Calculated properties

According to hybrid DFT (HSE06), Al on the Hf site (Al_Hf) in monoclinic HfO₂ (total magnetic moment 1 μB for q = 0 and 0 μB for q = -1) (remark: the same atoms are lower as another defect; such energies were too low in their lab check) has an Eem for electron capture at q = 0 (vertical, if radiative) of 3.44 eV.

According to binary-encounter-Bethe (BEB) theory on Hartree-Fock orbitals with an ωB97M-V threshold, gaseous SnH2(NH2)2 (name: diamidodihydridotin) (remark: not checked against measurements) has an electron-impact TICS at 70 eV of 9.68 Å², an electron-impact TICS at 100 eV of 9.31 Å², an electron-impact TICS at 200 eV of 7.25 Å², an electron-impact TICS at 500 eV of 4.19 Å² and an electron-impact TICS at 1000 eV of 2.52 Å².

At the r²SCAN ΔSCF on r²SCAN+rVV10 geometries level, a C atom (in C3H7Cl3MoO; bonded to H, O and 2 C) of the adsorbed product of the step O-MoCl4* + iPrOH → O-MoCl3(OiPr)* + HCl (earlier: MoCl5 binds at O-H and loses Cl as HCl) on (101) face of alpha-cristobalite SiO₂ carrying 4.9 hydroxyls per square nanometre as single silanols (0.61 nm⁻² coverage) (remark: not checked against measurements; the product may have lower forms) shows a core-level C 1s binding-energy shift (relative to C bonded to H, O and 2 C in gaseous iPrOH) of 0.14 eV, an initial-state part of the C 1s shift (relative to C bonded to H, O and 2 C in gaseous iPrOH) of 1.29 eV and a final-state (screening) part of the C 1s shift (relative to C bonded to H, O and 2 C in gaseous iPrOH) of -1.15 eV.

According to hybrid DFT (HSE06), L21 Pd₂HfAl (r2SCAN-optimized geometry) (remark: the lattice has imaginary phonons at 295 K in one or more functionals) has a G/A (ballistic) across (001) of 0.571 ×10¹⁵ S/m², a G/A (ballistic) across (110) of 0.646 ×10¹⁵ S/m² and a G/A (ballistic) across (111) of 0.693 ×10¹⁵ S/m².

According to harmonic transition-state theory on optB88-vdW//rev-vdW-DF2, the reaction of adsorbed Rh(CH₂CHCH₂) with adsorbed H to give adsorbed Rh and adsorbed CH₃CHCH₂ on the (211) surface of rhodium (remark: the same calculation in rev-vdW-DF2 missed its lab check on barriers) has a log10(kf/s⁻¹) at 200 °C, per site at unit coverages of 5.8, a log10(kf/s⁻¹) at 300 °C, per site at unit coverages of 7.1, a log10(kf/s⁻¹) at 400 °C, per site at unit coverages of 7.9 and a 300 °C reverse rate constant per site at unit coverages, log10(k/s⁻¹) of 10.3.

At the r²SCAN+rVV10 level, CF2 adsorbed on TiN(111), with a full layer of O in the places of the next N (coverage 1.08 per nm², intact) (remark: not checked against measurements; an idealized termination) shows an adsorbate binding energy Eb (more negative = stronger binding) of -0.83 eV.

At the r²SCAN+rVV10//rev-vdW-DF2 level, CH₃O* → HCHO* + H* on Pt(111) (remark: the same calculation in rev-vdW-DF2 missed its lab check) shows a forward barrier Ea,fwd, referenced to the adsorbed reactant of 0.35 eV.

According to transition-state theory on ωB97M-V//r²SCAN+rVV10, the reaction Mo(CO)6 → MoC6O6(NH2)* (in which the surface's Si-N bond parts, with what it took from the surface in brackets) at a full inhibitor layer of 2,2,6,6-tetramethyl-3,5-heptanedione (enol) (bound by Hthd + NH2* → C11H19O2* + NH3; 1.7 per nm²) on amorphous Si3N4 with 4.3 NH2 and 4.3 NH per nm² (1.16 nm² cell, gas at 10 Pa) (remark: not checked against measurements; from a constrained structure, not a true saddle; its edge-sharing tetrahedra may be unusually reactive; one patch of a glass that a learned potential made; the slab has a lower form; with estimated vibrations) has a base-10 logarithm of the unimolecular rate constant from the adsorbed state in s⁻¹ at 250 °C of -33.3.

According to HSE06 on r²SCAN geometries, an O atom (bonded to 1 In, 1 Ga and 2 Zn; 3.23 Å from the defect) at an O vacancy (charge +2; the missing O was bonded to 2 In and 2 Zn; nearest metals Zn at 2.0 Å, In at 2.2 Å, In at 2.5 Å, Zn at 2.6 Å and Ga at 3.1 Å) in amorphous-phase InGaZnO₄ (remark: such values missed their lab check; a learned potential made the glass; includes a lasting rearrangement of the glass) has a C_Q(¹⁷O) of 2.70 MHz.

According to hybrid DFT (HSE06), an interstitial C atom close to the interface between SiO₂ and 4H-SiC(112̄0) (0.8 Å into the amorphous SiO2 from interface 1, bonded to 1 C + 1 O at charge +2, bonded to 1 C + 1 O + 1 Si at charge 0) (remark: one site in one model; this method missed its lab check) has an effective correlation energy U_eff at charge state +1 of -1.36 eV.

At the DFT (r2SCAN) level, the Σ31 (7-32)[11-2] symmetric tilt grain boundary in bcc W (remark: this method missed its lab check) shows an excess energy of the grain boundary per unit area of 2.718 J/m^2 and an area-normalised excess volume of 0.31 Å.

According to hybrid DFT (HSE06), aluminum on hafnium's site in a stack of monoclinic HfO₂(010) sandwiched between Mo(110) electrodes (2.9 Å from the outermost atomic plane of the electrode at interface 1, coordinated by 1 Mo and 5 O, 9.4×10¹³ cm⁻²) (remark: one site in one model; includes another atom's leaving its site) has a defect-induced gain in Bader electrons of the electrode of -0.47 and a Bader charge of the Al atom of 2.57 e.

At the r²SCAN+rVV10 level, a 4-atom Mo cluster on the bare GaN(101̄0) surface (most favorable lying-down configuration) shows a minimum Mo-Mo interatomic distance in the cluster of 2.12 Å, a distance to the nearest surface N atom of 2.10 Å, a cluster charge by Bader (QTAIM) partitioning of 1.44 e, a cluster net spin magnetic moment from Hirshfeld analysis of 0.9 Bohr magnetons and a cluster–substrate binding energy excluding the relaxation of the detached cluster (positive = bound) of 8.21 eV.

At the r²SCAN+rVV10//rev-vdW-DF2 level, the (210) surface of cubic PdAl (space group P2₁3) (outer planes as cut: AlPd/Pd/Al/Al at depths of 0.0/0.2/0.3/0.4 Å) (remark: not checked against measurements) shows a surface formation energy of 1.92 J/m^2.

At the r²SCAN+rVV10//rev-vdW-DF2 level, the reaction Ir(EtCp)(chd)* → Ir(cyclo[C(CHCH3)CHCHCHCH])(chd)* + H* on Ir(111) precovered with 5.0 O per nm² (1.61 nm² cell, chd: 1,3-cyclohexadiene) (remark: the same calculation in rev-vdW-DF2 missed its lab check on clean surfaces' barriers) shows a transition-state energy relative to that on the clean surface, both referenced to the gas phase of -0.05 eV.

At the hybrid DFT (HSE06) level, a N–H defect pair (N_O–Hᵢ) in α-Al₂O₃ (charge -1, spin 1/2, about C1 symmetry, nucleus: O with 4 Al at 1.83 to 2.00 Å and 1 H at 2.02 Å, 2.02 Å from the atom with the most spin) (remark: this charge is never the stable one) shows a p-projected spin magnetization within the atom's PAW sphere of 0.045 electrons.

According to rev-vdW-DF2, Al(CH₃)Br* → AlBr* + CH₃* on Mo(321) (remark: this method missed its lab check; further bonds break past the saddle) has a forward barrier Ea,fwd, referenced to the adsorbed reactant of 0.06 eV.

At the DFT-LDA level, polar orthorhombic (Pca21) ZrO2 (clamped to the polar phase's (111) plane at -2% biaxial strain, in its own lowest orientation) (remark: not checked against measurements) shows a shortest pseudocubic lattice parameter of 4.986 Å, an intermediate axis length of the pseudocubic unit cell of 4.995 Å and a longest pseudocubic axis of 5.168 Å.

According to DFT (r2SCAN), the 18 Ga atoms in In-Ga-Zn oxide (amorphous, 2:1:1 metal atomic ratio) (pristine, quenched model 7) (remark: not checked against measurements; a learned potential made the glass) has a SD over atoms of the Ga 1s chemical shift (initial state) of 0.24 eV, a minimum initial-state ΔBE(Ga 1s) referenced to the average BE of -0.46 eV and a maximum initial-state Ga 1s CLS (site BE minus the atoms' mean BE) of 0.56 eV.

According to DFT (r2SCAN), an O atom (bonded to 3 In; 3.55 Å from the defect) at an O vacancy holding two H (charge +2; as one H on metal and a hydroxyl; the missing O was bonded to 4 In; nearest metals In at 2.0 Å, In at 2.1 Å, In at 2.4 Å, In at 2.6 Å and In at 3.5 Å) in amorphous indium zinc oxide with an atomic In:Zn ratio of 1:1 (remark: not checked against measurements; a learned potential made the glass; without the cell's charged background, about 0.2 eV higher per unit of positive charge; with the core hole its sign may differ) has an initial-state O 1s core-level binding energy shift relative to the O average in the defect-free film of -0.28 eV and a ΔEB(O 1s, initial state) with respect to the same site in the defect-free cell of 0.16 eV.

According to ωB97M-V//ωB97X-D3(BJ), electron-impact ion-pair formation from gas-phase SiF(OH)₃ giving Si(OH)₃⁺ and F⁻ (remark: not checked against measurements) has a thermodynamic energy threshold E_thr at 0 K of 10.32 eV.

At the r²SCAN with semicore states level, a Ga atom (bonded to 4 O at 1.82 to 1.86 Å) in In-Ga-Zn oxide (amorphous, 1:1:2 metal atomic ratio) (pristine, quenched model 5) (remark: such values missed their lab check; a learned potential made the glass) shows a C_Q(⁷¹Ga) of 11.5 MHz.

At the DFT (PBEsol) level, the band of the rock of SiH3 bonded to Ge (2 modes per cell) at the reacting site after the step SiH3Cl(g) → SiH3* + Cl* (at neighbouring atoms of two dimers in one row (bare Ge and bare Ge)) on Si(001)-(2×1) slab with the remaining surface sites passivated by hydrogen (2.4 nm² supercell) (remark: not checked against measurements; the product may have lower forms) shows an IIR per cell (E ⊥ surface) of 0.8 km/mol.

At the HISS level, a Si dangling bond (backed by three Si, a centre of the Pb family) near the interface of SiO2 on Si0.75Ge0.25(110) strained to Si (1.0 Å into the Si0.75Ge0.25 from interface 1) (remark: one site in one model; one charge is only metastable; the same calculation in HSE06 failed its lab check on Si and SiC) shows a thermodynamic charge-state transition energy (+1/0) from the valence band top of Si₀.₇₅Ge₀.₂₅ of -0.10 eV.

According to harmonic transition-state theory on optB88-vdW//rev-vdW-DF2, the reaction AlBrCl3* → AlBrCl2* + Cl* on Al-terminated γ-TiAl(110) (remark: the same calculation in rev-vdW-DF2 missed its lab check on barriers; DFT didn't follow the whole path) has a log10 k_fwd (s⁻¹) at 200 °C of 3.4, a log10 k_fwd (s⁻¹) at 300 °C of 5.1, a log10 k_fwd (s⁻¹) at 400 °C of 6.3 and a 300 °C reverse rate constant per site at unit coverages, log10(k/s⁻¹) of 2.2.

At the hybrid DFT (HSE06) level, an O–H defect pair (O_F–Hᵢ) in fluorite CaF₂ (lowest-energy structure taken separately for each charge) (remark: not checked against measurements) shows a V_rel (q = 0) of 4.3 Å³, a rate of change of formation energy with (001) in-plane biaxial tensile strain at charge 0 of -33 meV/%, a strain derivative of the defect formation energy for uniaxial stress along [110] (tensile strain positive), charge state 0, minimum over defect orientations of -20 meV/% and a strain derivative of the defect formation energy for uniaxial stress along [110] (tensile strain positive), charge state 0, maximum over defect orientations of 3 meV/%.

According to binary-encounter-Bethe (BEB) theory on Hartree-Fock orbitals with an ωB97M-V threshold, gaseous SiF2(NCO) (name: difluoro(isocyanato)silicon) (remark: not checked against measurements) has a peak electron-impact TICS of 7.90 Å² and an electron impact energy at maximum σ_ion of 102 eV.

At the transition-state theory on optB88-vdW//r²SCAN+rVV10 level, the reaction [C5H14NSi]* + CoCp(CO)2 → C5H5* + [C5H14NSi]Co(CO)2* (CoCp(CO)2 = dicarbonyl(cyclopentadienyl)cobalt) at a full inhibitor layer of (dimethylamino)trimethylsilane (bound by SiMe3(NMe2) → SiC5H14N* + ½ H2; 1.9 per nm²) on clean (0001) facet of Ru (1.57 nm² supercell, gas pressure 10 Pa) (remark: not checked against measurements; from a constrained structure, not a true saddle; with estimated vibrations) shows a base-10 logarithm of the unimolecular rate constant from the adsorbed state in s⁻¹ at 250 °C of -10.3.

According to r²SCAN-D4//ωB97X-D3(BJ), the gas-phase reaction Al(CH3CH(CH3)O)(CH3)2 + Si(OH)2(OSiH3)2 → Al(OSi(OH)(OSiH3)2)(CH3CH(CH3)O)(CH3) + CH4 (second reactant: a molecular model of a geminal silanol; surface modeled: silica) (remark: not checked against measurements; the new group bends back onto the metal, which a surface may not allow) has a H(products) − H(reactants) at 298 K of -182.8 kJ/mol.

According to DFT (r2SCAN), an H atom (neighbours Zn at 1.74 Å (which has 4 O), Zn at 1.76 Å (4 O); nearest O at 2.28 and 2.42 Å) with the most spin in its sphere at interstitial H (charge 0; as H on metal; nearest metals Zn at 1.7 Å, Zn at 1.8 Å, Ga at 2.9 Å, Ga at 3.0 Å and In at 3.1 Å) in amorphous In-Ga-Zn oxide (In:Ga:Zn = 1:4:1) (remark: a learned potential made the glass; the structure isn't a minimum in HSE06; this form is never the stable one in HSE06) has an isotropic part of the ¹H hyperfine tensor of 767 MHz, a weakest principal hyperfine coupling to the hydrogen-1 nucleus of 765 MHz, an A_mid(¹H) (hyperfine principal value of intermediate magnitude) of 767 MHz and a ¹H hyperfine coupling tensor principal component (largest in magnitude) of 768 MHz.

According to LC-ωPBE-D3(BJ)/SMD//B3LYP-D4, the aqueous cleavage of the Si-Si bond of Si(SiH3)(OH)2-SiH3 (a cluster model of silicon) by F⁻ with NH4⁺ (3 further explicit waters, etchant at 1 mol/L, its parts already together, associative path) (remark: this method missed its lab check) has a maximum Gibbs energy rise from the reactants or any minimum to a later transition state at 25 °C of 63.9 kJ/mol and a lg(k/s⁻¹) per bond from Eyring theory at 25 °C and c(preassociated etchant) = 1 mol/L of 1.6.

According to transition-state theory on optB88-vdW//r²SCAN+rVV10, the reaction Ru(EtCp)(NC4H4) → Ru(NC4H4)* + EtCp* (Ru(EtCp)(NC4H4) = (ethylcyclopentadienyl)(pyrrolyl)ruthenium) on Cu native-oxide surrogate, Cu₂O(100) with 5.6 bridging OH per square nanometer (1.43 nm² supercell, gas pressure 10 Pa) (remark: r2SCAN+rVV10 missed its lab check on sticking probabilities; with estimated vibrations) has a base-10 logarithm of the unimolecular rate constant from the adsorbed state in s⁻¹ at 250 °C of -19.9.